Simulation summary

According to transition-state theory on PBEsol with r²SCAN+rVV10's prefactor, an isolated Mo adatom on Cu(110) (remark: the same calculation in r2SCAN+rVV10 missed its lab check on barriers; the adatom is metastable, as it's lower once it enters or rearranges the surface; functionals disagree on its spin; the prefactor is assumed, and may be tenfold off) has an atomic exchange rate per path, adatom with surface atom, at 25 °C of 2.9e+09 s⁻¹, an atomic exchange rate per path, adatom with surface atom, at 100 °C of 1e+10 s⁻¹ and an atomic exchange rate per path, adatom with surface atom, at 250 °C of 4.3e+10 s⁻¹.

At the transition-state theory on PBEsol with r²SCAN+rVV10's prefactor level, a single Cu adatom on one layer of pseudomorphic Cu on W(110) (remark: not checked against measurements; the added element's arrangement is assumed; the prefactor is assumed, and may be tenfold off; only a scale, as the barrier is under 3 kT) shows an atomic exchange rate per path, adatom with surface atom, at 25 °C of 1.5e+12 s⁻¹, an atomic exchange rate per path, adatom with surface atom, at 100 °C of 1.6e+12 s⁻¹, an atomic exchange rate per path, adatom with surface atom, at 250 °C of 1.7e+12 s⁻¹ and an atomic exchange rate per path, adatom with surface atom, at 400 °C of 1.8e+12 s⁻¹.

At the transition-state theory on PBEsol level, a single Cu adatom on Ru(0001) covered by one pseudomorphic Ni layer (remark: not checked against measurements; the added element's arrangement is assumed; the prefactor is assumed, and may be tenfold off) shows an atomic exchange rate per path, adatom with surface atom, at 25 °C of 61 s⁻¹, an atomic exchange rate per path, adatom with surface atom, at 100 °C of 8000 s⁻¹, an atomic exchange rate per path, adatom with surface atom, at 250 °C of 2.1e+06 s⁻¹ and an atomic exchange rate per path, adatom with surface atom, at 400 °C of 4.5e+07 s⁻¹.

At the transition-state theory on PBEsol with r²SCAN+rVV10's prefactor level, a lone Cu adatom on the Au-alloyed Mo(110) surface, with Au in 25% of top-layer sites (remark: not checked against measurements; the added element's arrangement is assumed; the prefactor is assumed, and may be tenfold off) shows an atomic exchange rate per path, adatom with surface atom, at 25 °C of 170 s⁻¹, an atomic exchange rate per path, adatom with surface atom, at 100 °C of 18000 s⁻¹, an atomic exchange rate per path, adatom with surface atom, at 250 °C of 3.8e+06 s⁻¹ and an atomic exchange rate per path, adatom with surface atom, at 400 °C of 7.3e+07 s⁻¹.

At the transition-state theory on RPBE level, a lone Co adatom on an Ta-doped Co(0001) surface (1/4 of top-layer sites substituted) (remark: not checked against measurements; the added element's arrangement is assumed; the prefactor is assumed, and may be tenfold off) shows an atomic exchange rate per path, adatom with surface atom, at 25 °C of 1.6e-07 s⁻¹, an atomic exchange rate per path, adatom with surface atom, at 100 °C of 0.0013 s⁻¹, an atomic exchange rate per path, adatom with surface atom, at 250 °C of 34 s⁻¹ and an atomic exchange rate per path, adatom with surface atom, at 400 °C of 9800 s⁻¹.

According to transition-state theory on PBEsol with r²SCAN+rVV10's prefactor, a lone Ru adatom on the Sb-alloyed Ta(110) surface, with Sb in 25% of top-layer sites (remark: not checked against measurements; probably depends on the cell's size; the added element's arrangement is assumed; the prefactor is assumed, and may be tenfold off) has an atomic exchange rate per path, adatom with surface atom, at 25 °C of 44000 s⁻¹, an atomic exchange rate per path, adatom with surface atom, at 100 °C of 1.6e+06 s⁻¹, an atomic exchange rate per path, adatom with surface atom, at 250 °C of 1e+08 s⁻¹ and an atomic exchange rate per path, adatom with surface atom, at 400 °C of 9.8e+08 s⁻¹.

According to transition-state theory on PBEsol, a single Pt adatom on Pt(110) (remark: the same calculation in r2SCAN+rVV10 missed its lab check on barriers; the prefactor is assumed, and may be tenfold off) has an atomic exchange rate per path, adatom with surface atom, at 25 °C of 0.0041 s⁻¹, an atomic exchange rate per path, adatom with surface atom, at 100 °C of 3.7 s⁻¹, an atomic exchange rate per path, adatom with surface atom, at 250 °C of 8800 s⁻¹ and an atomic exchange rate per path, adatom with surface atom, at 400 °C of 650000 s⁻¹.